Calculated properties

| Compound | Space group | Case | Theory | Remark | Result |
|---|---|---|---|---|---|
| Ta2O5 in non-crystalline form | - | reaction Ta-O + H2S → Ta-SH + H-O of one molecule with one Ta-O bond, for one representative 2.02 Å Ta–O bond, attacked Ta coordinated by 6 O, leaving O by 2 Ta, Ta–O–Ta angle 167° | r²SCAN on r²SCAN+rVV10 geometries | the same calculation in r2SCAN+rVV10 missed its lab check on reaction energies; a learned potential made the glass; other bonds change too; the search is unsure in glasses with a metal; the attacked bond doesn't fully break | reaction energy ΔE referenced to the isolated molecule and the bare glass, negative if favorable 1.35 eV |
| H-modified Cu(111) (27.3 H nm⁻² added to the bare surface) | - | recoil ejection of Cu from the surface, kick along the outward normal to the Cu atom, which has 9 Cu-Cu and 4 Cu-H bonds to the surface and lies 0.98 Å below the highest atom, 0.66 nm² cell at 0 K, one trajectory after a recoil of 6.027 eV, the departing fragment being the kicked atoms with any ligands that hung on them, less any that have broken away | r²SCAN molecular dynamics | may be off, as the trajectory didn't conserve energy well | restoring force acting on the outgoing fragment, t = 13.58 fs 0.29 eV/Å; restoring force acting on the outgoing fragment, t = 24.33 fs 0.63 eV/Å; restoring force acting on the outgoing fragment, t = 37.48 fs 1.79 eV/Å; restoring force acting on the outgoing fragment, t = 50.68 fs 2.19 eV/Å; restoring force acting on the outgoing fragment, t = 66.08 fs 2.02 eV/Å; restoring force acting on the outgoing fragment, t = 83.69 fs 1.63 eV/Å |
| OH-terminated amorphous SiO2 (4.1 OH nm⁻²) | - | reaction O-H* + O-Sn(OH)3* → (O)2Sn(OH)2* + H2O (condensation; following O-H* + SnCl4 → O-SnCl3* + HCl and then O-SnCl3* + H2O → O-SnCl2(OH)* + HCl and then O-SnCl2(OH)* + H2O → O-SnCl(OH)2* + HCl and then O-SnCl(OH)2* + H2O → O-Sn(OH)3* + HCl; the grafted Sn is bonded to one O and one OH of the surface), periodic cell with a 1.45 nm² cross section | transition-state theory on r²SCAN+rVV10 | not checked against measurements; one patch of a glass that a learned potential made; the products lie above the transition state | log₁₀ k at 100 °C (barrier crossing, k in s⁻¹) 8.8; log₁₀ k at 200 °C (barrier crossing, k in s⁻¹) 9.6; log₁₀ k at 300 °C (barrier crossing, k in s⁻¹) 10.0; log₁₀ k at 400 °C (barrier crossing, k in s⁻¹) 10.4 |
| Al3Sc | Pm-3m | Ni on Al's site at the coherent twin boundary on (111), a mirror twin, relative to its site in the bulk | PBEsol on rescaled r²SCAN geometries (VASP) | not checked against measurements | site energy ΔE with a coordination shell of 8 Al and 4 Sc, 0.0 Å from the central plane of the planar defect -0.153 eV; site energy ΔE with a coordination shell of 8 Al and 4 Sc, 2.3 Å from the central plane of the planar defect 0.047 eV |
| bare (10-10) β-Si3N4 | - | C atom (bonded to 3 H and N; one of 8 alike) of intact adsorbed Hf(NMe2)4, 0.76 nm⁻² coverage | HSE06 ΔSCF on r²SCAN+rVV10 geometries | its lab check passed, but had no case like this; at best metastable, as a reacted form is lower; a bond of the surface opens | C 1s binding energy (referenced to the vacuum level of the adsorbate-free surface, calibrated to one measured line) 292.64 eV |
| reaction Al(CH3)2Cl* → Al(CH3)Cl* + CH3* on Al-terminated θ-CuAl2(001) precovered with 3.8 (Cp) per nm² | - | simulation cell of 1.83 nm² in the surface plane | r²SCAN+rVV10//rev-vdW-DF2 | the same calculation in rev-vdW-DF2 missed its lab check on clean surfaces' barriers; the barrier may be far too high, as the path may not begin at the reactant's lowest pose; the layer rearranges into a higher form than its reference, and a lower one may exist; the search may have missed a lower arrangement of the layer; it binds differently on the clean surface; the clean surface's cell may differ in width | difference in gas-referenced transition-state energy between the covered and clean surfaces (covered − clean) 1.78 eV |
| hydroxylated wurtzite ZnO(0001), with 5.6 bridging OH per nm² | - | ordered monolayer of the silanetriol C12H28O3Si (O-H* + R-Si(OH)3 → O-Si(OH)2R* + H2O, R = dodecyl), 2-molecule cell, 3.7 molecules/nm² | r²SCAN+rVV10 on rev-vdW-DF2 geometries | this kind of calculation missed its lab check; the polar slab has an unscreened field; such changes were mostly too negative; the silanes aren't cross-linked; protons moved, so the layer isn't quite the equation's product; includes a rearrangement of the surface | change in work function after coating, taken as the vacuum-level step with band bending neglected 1.85 eV |
| dissociation of adsorbed HCHO into adsorbed HCO and H on PF3-precovered Mo(110) (3.6 PF3 per nm²) | - | simulation cell of 1.12 nm² in the surface plane | r²SCAN+rVV10//rev-vdW-DF2 | not checked against measurements | reaction energy at infinite separation of the adsorbed species -0.39 eV |
| ferroelectric LiNbO3 | R3c | Pt on Nb's site | r²SCAN with HSE06 band edges | such peaks were too low in GaN | free-to-bound emission peak (radiative electron capture, initial q = 0) 2.43 eV |
| zinc-blende GeSi | F-43m | Fe on Si's site, ordered model, charge -2, 4 unpaired electrons, no free-carrier scattering, 1e20 defects/cm³ | r²SCAN + T-matrix and Boltzmann transport | this method missed its lab check on dopants that give free carriers; leaves out scattering by the defect's spin or reorientation; the real, disordered material conducts heat much less well | κ_L (300 K, boundary MFP 20 nm) 7.48 W/(m K); κ_L (300 K, boundary MFP 100 nm) 14.9 W/(m K); κ_L (300 K, boundary MFP 1000 nm) 26.6 W/(m K) |
| *HCOOH → *COOH + *H on Ru(10-15) predosed with oxygen to 8.9 atoms nm⁻² | - | simulation cell of 1.35 nm² in the surface plane | harmonic transition-state theory on rev-vdW-DF2 | this method missed its lab check on clean surfaces' barriers; the layer rearranges into a higher form than its reference, and a lower one may exist; the search may have missed a lower arrangement of the layer; any barrier to entering the layer is left out | log10 of the probability of reaction per impinging gas molecule at 300 °C, provided the layer does not block it -4.1 |
| reaction Si(C(CH3)3)(OH)2-OSiH3 + HF + H3O⁺ in water that cleaves the Si-O bond (cluster model of low-k film or silane monolayer) | - | microsolvated by 3 additional H2O, c(preassociated etchant) = 1 mol/L, associative path | LC-ωPBE-D3(BJ)/SMD//B3LYP-D4 | this method missed its lab check; the change with temperature is unreliable | log₁₀(k_TST/s⁻¹) per bond (80 °C, [preassociated etchant] = 1 M) -0.7 |
| amorphous GeSe | - | reaction Ge-Ge + CH3OH → Ge-OCH3 + H-Ge of one molecule with one Ge-Ge bond, at one 2.6 Å bond picked as typical, with the attacked Ge bonded to 3 Se and 1 Ge, and the leaving Ge to 2 Se and 1 Ge at angles of 94° and 103° to the bond, at the transition state | r²SCAN+rVV10 | a learned potential made the glass; the attacked bond doesn't fully break | Bader effective charge of the Ge being attacked 0.93 e; Bader charge on the leaving Ge atom 0.56 e; q_Bader(O of the molecule) -1.16 e; Bader effective charge of the H atom that undergoes transfer 0.14 e |
| gaseous BiO | - | name: bismuth monoxide | binary-encounter-Bethe (BEB) theory on G0W0 levels//ωB97X-D3(BJ) | not checked against measurements | electron energy at the ionization cross section maximum 64 eV |
| N diffusion along the coincidence interface of Ru(0001) with TiN(001) | - | matched at 16:11 surface cells, rotated by 4.3°, TiN strained by 3.1% and -0.2% | RPBE | the same calculation in r2SCAN missed its lab check; an idealized interface | energy of substitutional N relative to the lowest-energy N configuration there 0.17 eV; relative energy of interstitial N, referenced to the most stable N state there 0.00 eV |
| one Nb atom on free-standing monolayer 1H-MoTe2 with one Te vacancy in the upper face | - | at its deepest site | r²SCAN+rVV10 | - | height relative to the layer mid-plane (negative below) 1.14 Å; QTAIM charge of Nb 0.86 e; local magnetic moment on the Nb atom from Hirshfeld partitioning 0.04 Bohr magnetons; total magnetisation 1 Bohr magnetons; shortest niobium–molybdenum distance 2.55 Å; shortest niobium–tellurium distance 2.83 Å |